| Formula | System | Theory | Remark | Breaking N–N bond length in the transition state [Å] | Transition-state imaginary-mode wavenumber with immobile slab atoms, sign dropped [cm-1] | Q_ads^TS (Bader, net) [e] | ZPE correction to the forward barrier [eV] |
|---|---|---|---|---|---|---|---|
| (CH3)2NNH2(a) → N(CH3)2(a) + NH2(a) on Mo(110) precovered with 10.7 × 10¹⁴ NH/cm² | lateral cell area: 1.12 nm² | rev-vdW-DF2 | further bonds break past the saddle | 2.01 | 319 | -0.38 | -0.11 |
| N abstraction from N2O* forming NO* and N* on Ir(111) functionalized with 3.1 acac per nm² | 1.61 nm² cell, acac: acetylacetonate | rev-vdW-DF2 | the layer has a lower arrangement that the search missed; the barrier may be far too high, as the path may not begin at the reactant's lowest pose; the search may have missed a lower arrangement of the layer | 1.99 | 357 | -0.88 | -0.04 |